| Crystal | Space group | Functional | Result |
|---|---|---|---|
| ScTiO<sub>3</sub> | #148 | r²SCAN+U | density 4.17 g/cm³; energy above competing phases 33 meV/atom |
| ZrTiC<sub>2</sub> | #166 | r2SCAN meta-GGA | density 5.83 g/cm³; energy above competing phases 64 meV/atom; cohesive energy 7.33 eV/atom; states at Fermi level 0.13 per eV per atom |